First-principles data

## InSe(0001) (P6̄m2) deposited on tetragonal Dy₂O₂Te(102)
r2SCAN+rVV10 with HSE06 band edges results
remark: 4f levels left out
valence offset (film less substrate): -1.19 eV
conduction offset (film less substrate): -1.75 eV

## junction between InAs₀.₆₈₇₅P₀.₃₁₂₅ and CdSe, pseudomorphic on In₀.₁₂₅Ga₀.₈₇₅Sb(110)
HSE06 + SOC results
hole barrier from the first layer into the second: 0.746 eV
calculated first layer's gap: 0.299 eV
calculated second layer's gap: 1.342 eV

## cubic SrZrO₃(100) deposited on cubic KBr(100)
r2SCAN+rVV10 with HSE06 band edges results
valence offset (film less substrate): 0.52 eV
conduction offset (film less substrate): -0.15 eV

## P63/mmc Tb(0001) on P63/mmc CuScO2(10-10)
r2SCAN+rVV10 results
shortest distance across: 2.17 Å
interface dipole: -0.40 eV

## interstitial sodium impurity at the film-substrate interface of GaAs on Ge(110), at a coverage of 1.46 × 10¹⁴ atoms cm⁻²
r2SCAN results
energy relative to the main interface site (as an interstitial, in the interior of Ge): 0.14 eV
energy relative to the main interface site (as an interstitial, in the interface): 0.00 eV
energy relative to the main interface site (as an interstitial, in the interior of GaAs): 0.13 eV

## a-Hf₀.₈Si₀.₂O₁.₄₅N₀.₃₆/SiGe
r2SCAN results
remark: a learned potential made the glass; this method failed its lab check
insulator density: 7.670 g/cm³
insulator's optical permittivity: 4.077

## cubic ZrN(100)/rhombohedral TlSbTe₂(101̄4) stack
r2SCAN+rVV10 results
remark: this method failed a lab check: work of separation
work of separation: 1.44 J/m²

## junction between NaTaO₃ and LaAlO₃, pseudomorphic on NaTaO₃(001)
a dielectric-dependent hybrid + SOC results
remark: this method failed a lab check: barrier for electrons
electron barrier from the first layer into the second: 1.320 eV

## Cmcm VB(010) on R-3m Bi2Se3(0001)
r2SCAN+rVV10 results
shortest distance across: 2.42 Å
interface dipole: -0.96 eV

## CuAu(101) on Hf-ended SrHfO3(010) (orthorhombic perovskite structure)
r2SCAN+rVV10 results
remark: this method failed a lab check: a work of adhesion's change between two substrates
work of separation: 1.18 J/m²
work of adhesion (at most twice the metal's surface energy): 1.18 J/m²
contact angle: 99 degrees

## Pca21 ZrO2(110) on F-43m CuCl(110)
r2SCAN+rVV10 results
work of separation: 1.10 J/m²
shortest distance across: 1.86 Å
interface dipole: -0.98 eV

## W(110) (Im3̄m)/cubic ZrCoBi(110) stack
r2SCAN+rVV10 results
shortest distance across: 2.54 Å
interface dipole: 1.76 eV

## cubic NiAl(110)/cubic HoS(100) stack
r2SCAN+rVV10 results
work of separation: 1.79 J/m²
shortest distance across: 2.29 Å
contact potential: 2.43 eV

## cubic VIr₃(110)/hexagonal Pt₂B(0001) stack
r2SCAN+rVV10 results
work of separation: 4.19 J/m²
shortest distance across: 2.54 Å
contact potential: -0.60 eV

## cubic AlP(110) deposited on tetragonal CuInS₂(110), lattice match 2
r2SCAN+rVV10 with HSE06 band edges results
remark: this method missed its lab check
valence offset (film less substrate): -0.49 eV
conduction offset (film less substrate): 0.58 eV

## rhombohedral GeSb₂Te₄(0001)/rhombohedral MoS₂(0001) stack
r2SCAN+rVV10 results
work of separation: 0.28 J/m²
shortest distance across: 3.57 Å
interface dipole: -0.18 eV